DFT results

When Bi4Ta2O11 (P-1) is calculated with r²SCAN, the √⟨u_a²⟩ of O at 298 K is 0.099 Å, the root-mean-square displacement of oxygen atoms along b at 298 K is 0.097 Å and the root-mean-square displacement of oxygen along the c axis at 298 K is 0.106 Å.

When Ba$_2$Hf$_7$O$_{16}$ (R-3) is calculated with r²SCAN, the root-mean-square displacement of barium along the c axis at 298 K is 0.064 Å, the root-mean-square displacement of barium perpendicular to the c axis at 298 K is 0.069 Å, the root-mean-square displacement of hafnium along the c axis at 298 K is 0.052 Å, the root-mean-square displacement of hafnium perpendicular to the c axis at 298 K is 0.058 Å, the root-mean-square displacement of oxygen along the c axis at 298 K is 0.070 Å and the root-mean-square displacement of oxygen perpendicular to the c axis at 298 K is 0.074 Å.

We ran r²SCAN on Na$_3$Ba$_2$B$_6$O$_{12}$F (P6$_3$/m) and found that its root-mean-square displacement of sodium along the c axis at 298 K is 0.122 Å, its root-mean-square displacement of sodium perpendicular to the c axis at 298 K is 0.125 Å, its root-mean-square displacement of barium along the c axis at 298 K is 0.102 Å, its root-mean-square displacement of barium perpendicular to the c axis at 298 K is 0.103 Å, its root-mean-square displacement of boron along the c axis at 298 K is 0.111 Å and its root-mean-square displacement of boron perpendicular to the c axis at 298 K is 0.095 Å.

When B2H6 (P21/c) is calculated with r2SCAN+rVV10, the √⟨u_a²⟩ of B at 298 K is 0.237 Å, the root-mean-square displacement of boron atoms along b at 298 K is 0.229 Å, the root-mean-square displacement of boron along the c axis at 298 K is 0.236 Å, the √⟨u_a²⟩ of H at 298 K is 0.314 Å, the root-mean-square displacement of hydrogen atoms along b at 298 K is 0.306 Å and the root-mean-square displacement of hydrogen along the c axis at 298 K is 0.298 Å.

We ran r2SCAN+rVV10 on CdAlBiTe (R3m) and found that its root-mean-square displacement of cadmium along the c axis at 298 K is 0.143 Å, its root-mean-square displacement of cadmium perpendicular to the c axis at 298 K is 0.159 Å, its root-mean-square displacement of aluminum along the c axis at 298 K is 0.125 Å, its root-mean-square displacement of aluminum perpendicular to the c axis at 298 K is 0.126 Å, its root-mean-square displacement of bismuth along the c axis at 298 K is 0.126 Å and its root-mean-square displacement of bismuth perpendicular to the c axis at 298 K is 0.118 Å.

We ran r²SCAN on NaY(SO$_4$)$_2$ (sodium yttrium sulfate) (P2$_1$/m) and found that its √⟨u_a²⟩ of S at 298 K is 0.086 Å, its root-mean-square displacement of sulfur atoms along b at 298 K is 0.087 Å, its root-mean-square displacement of sulfur along the c axis at 298 K is 0.088 Å, its √⟨u_a²⟩ of O at 298 K is 0.114 Å, its root-mean-square displacement of oxygen atoms along b at 298 K is 0.119 Å and its root-mean-square displacement of oxygen along the c axis at 298 K is 0.115 Å.

We ran r²SCAN on AgMn$_2$InS$_4$ (I-42m) and found that its root-mean-square displacement of sulfur along the c axis at 298 K is 0.120 Å and its root-mean-square displacement of sulfur perpendicular to the c axis at 298 K is 0.118 Å.

We ran r²SCAN on AgCu4(AsO4)3 (C2/c) and found that its √⟨u_a²⟩ of As at 298 K is 0.077 Å, its root-mean-square displacement of arsenic atoms along b at 298 K is 0.066 Å, its root-mean-square displacement of arsenic along the c axis at 298 K is 0.088 Å, its √⟨u_a²⟩ of O at 298 K is 0.093 Å, its root-mean-square displacement of oxygen atoms along b at 298 K is 0.092 Å and its root-mean-square displacement of oxygen along the c axis at 298 K is 0.123 Å.

We ran r2SCAN+U on HfTaMoO6 (P-31c) and found that its root-mean-square displacement of oxygen along the c axis at 298 K is 0.074 Å and its root-mean-square displacement of oxygen perpendicular to the c axis at 298 K is 0.070 Å.

We ran r²SCAN on BaZr$_2$O$_5$ (C2/m) and found that its √⟨u_a²⟩ of O at 298 K is 0.110 Å, its root-mean-square displacement of oxygen atoms along b at 298 K is 0.092 Å and its root-mean-square displacement of oxygen along the c axis at 298 K is 0.099 Å.

We ran r²SCAN on Sr3MgGeN4 (Pnna) and found that its √⟨u_a²⟩ of Sr at 298 K is 0.083 Å, its root-mean-square displacement of strontium atoms along b at 298 K is 0.091 Å, its root-mean-square displacement of strontium along the c axis at 298 K is 0.089 Å, its √⟨u_a²⟩ of Mg at 298 K is 0.077 Å, its root-mean-square displacement of magnesium atoms along b at 298 K is 0.069 Å and its root-mean-square displacement of magnesium along the c axis at 298 K is 0.085 Å.

We ran r2SCAN+rVV10 on monoclinic niobium ditelluride (C2/m) and found that its √⟨u_a²⟩ of Nb at 298 K is 0.091 Å, its root-mean-square displacement of niobium atoms along b at 298 K is 0.102 Å, its root-mean-square displacement of niobium along the c axis at 298 K is 0.088 Å, its √⟨u_a²⟩ of Te at 298 K is 0.095 Å, its root-mean-square displacement of tellurium atoms along b at 298 K is 0.090 Å and its root-mean-square displacement of tellurium along the c axis at 298 K is 0.095 Å.

When RbAgSe4 (P212121) is calculated with r2SCAN+rVV10, the √⟨u_a²⟩ of Se at 298 K is 0.138 Å, the root-mean-square displacement of selenium atoms along b at 298 K is 0.145 Å and the root-mean-square displacement of selenium along the c axis at 298 K is 0.154 Å.

When La5Sn2O12 (C2/m) is calculated with r²SCAN, the √⟨u_a²⟩ of La at 298 K is 0.074 Å, the root-mean-square displacement of lanthanum atoms along b at 298 K is 0.076 Å, the root-mean-square displacement of lanthanum along the c axis at 298 K is 0.072 Å, the √⟨u_a²⟩ of Sn at 298 K is 0.065 Å, the root-mean-square displacement of tin atoms along b at 298 K is 0.060 Å and the root-mean-square displacement of tin along the c axis at 298 K is 0.072 Å.

When KCr(SO4)2 (P-3) is calculated with r2SCAN+U, the root-mean-square displacement of oxygen along the c axis at 298 K is 0.124 Å and the root-mean-square displacement of oxygen perpendicular to the c axis at 298 K is 0.102 Å.

When NiMnSc$_2$O$_6$ (P2$_1$/c) is calculated with r2SCAN+U, the √⟨u_a²⟩ of Ni at 298 K is 0.061 Å, the root-mean-square displacement of nickel atoms along b at 298 K is 0.057 Å, the root-mean-square displacement of nickel along the c axis at 298 K is 0.061 Å, the √⟨u_a²⟩ of Mn at 298 K is 0.054 Å, the root-mean-square displacement of manganese atoms along b at 298 K is 0.052 Å and the root-mean-square displacement of manganese along the c axis at 298 K is 0.055 Å.